Calculated properties

DFT-PBEsol run on monoclinic TiPbGe₂O₇ (C2, #5), on the lattice of CaTiGe2O7 finished: hole effective mass (harmonic mean over directions) = 1.600 m_e
TPSS run on orthorhombic Ge₄H₁₁NO₂Te (Pmn2₁, #31) finished: hole effective mass (harmonic mean over directions) = 2.596 m_e